DFT results

We ran HSE06 on Sr₂SbSnP (P2₁/m, no. 11) and found that its formation energy is -0.9 eV/atom.
When Bi2Sb2STe5 (P2/m) is calculated with rVV10, the formation energy is -0.2 eV/atom.
We ran PBEsol on Ru4Pd4SbAs3 (P-43m) and found that its formation energy is -0.1 eV/atom.
When K₄As₃PH₄ (P1, no. 1) is calculated with PBEsol, the formation energy is -0.3 eV/atom.
When LaMnRuP₂ (I4̄m2, no. 119) is calculated with LDA (remark: doubtful: it includes the strain energy of another functional's geometry), the formation energy is -1.0 eV/atom.
When Pd₂Au₄In₅Sn₃ (P1, no. 1) is calculated with PBEsol, the formation energy is -0.3 eV/atom.
We ran vdW-DF-C09 on Sr₆Ca₆SnSi₅ (P6̄, no. 174) (remark: doubtful: it includes the strain energy of another functional's geometry) and found that its formation energy is -0.6 eV/atom.
When Sc₃Hf₃MnTeSe (P6̄, no. 174) is calculated with r2SCAN+rVV10 (remark: doubtful), the formation energy is -0.7 eV/atom.
When Zr₂Ni₂Li (P4/mbm, no. 127) is calculated with SevenNet-l3i5 (machine-learned potential), the formation energy is -0.3 eV/atom.
We ran OFR2 on TiRh4Al5 (P4/mmm) (remark: doubtful: it includes the strain energy of another functional's geometry) and found that its formation energy is -0.9 eV/atom.
When a 2D form of PtPdTe₃S (P3m1, no. 156) (1 layer) is calculated with r2SCAN+D3(BJ), the formation energy is -0.2 eV/atom.
We ran r²SCAN on MnFe₃Co₂ (Cmmm, no. 65) and found that its formation energy is -0.1 eV/atom.
We ran r2SCAN+D3(BJ) on AgCuIn2Se4 (I-42m) and found that its formation energy is -0.5 eV/atom.
We ran r²SCAN on PdNiCu₂ (R3̄m, no. 166) (remark: doubtful: it includes the strain energy of another functional's geometry) and found that its formation energy is 0.0 eV/atom.
When MgCd₂Te₃ (Cc, no. 9) is calculated with HSE06, the formation energy is -0.7 eV/atom.
When a 2D form of TlCl₂Br (Cm, no. 8) (1 layer) is calculated with r2SCAN+D3(BJ), the formation energy is -0.8 eV/atom.
We ran optB88-vdW on Ta₄Ru₂NiPdSn₄ (I4̄, no. 82) (remark: doubtful: it includes the strain energy of another functional's geometry) and found that its formation energy is -0.2 eV/atom.
When Cd₄FeOTeSe₃ (P1, no. 1) is calculated with r²SCAN, the formation energy is -0.7 eV/atom.
When RuCo2PtAl4 (R-3m) is calculated with MACE-MPA-0 (machine-learned potential), the formation energy is -0.7 eV/atom.
We ran r²SCAN on Rb2NaAs (P63/mmc) and found that its formation energy is -0.5 eV/atom.
When Ti₃Pt₅Ag₄ (Cm, no. 8) is calculated with PET-OMat-S (machine-learned potential), the formation energy is -0.3 eV/atom.
We ran PBEsol on Ga2Al3AsSb4 (Cm) and found that its formation energy is -0.2 eV/atom.
We ran r2SCAN+rVV10+SOC on Ga8P6AsSb (Amm2) and found that its formation energy is -0.4 eV/atom.
When Sc₃Sn₂Si₃ (P6̄2m, no. 189) is calculated with PBEsol, the formation energy is -0.5 eV/atom.
We ran r²SCAN on HfZrCTe (P3̄m1, no. 164) and found that its formation energy is -1.0 eV/atom.
When Au₂Ag₇ (P6̄2m, no. 189) is calculated with PET-OMat-S (machine-learned potential), the formation energy is 0.0 eV/atom.
When Sc₆AlN₇ (I4/mmm, no. 139) is calculated with HSE06, the formation energy is -1.9 eV/atom.
When a sheet of HfTiS2Se2 (Pm) (1 layer) is calculated with r2SCAN+D3(BJ), the formation energy is -1.5 eV/atom.
We ran r2SCAN+rVV10 on Cs₂PbSn₂Te₄ (C2/m, no. 12) and found that its formation energy is -0.7 eV/atom.
When W₂FeB₂ (P4/mbm, no. 127) is calculated with LDA (remark: doubtful: it includes the strain energy of another functional's geometry), the formation energy is -0.4 eV/atom.
We ran PBEsol on Ti₃Ni₃PtBi₄ (Cm, no. 8) and found that its formation energy is -0.3 eV/atom.
When PdAu₆In₂ (C2/m, no. 12) is calculated with TM (remark: doubtful: it includes the strain energy of another functional's geometry), the formation energy is -0.2 eV/atom.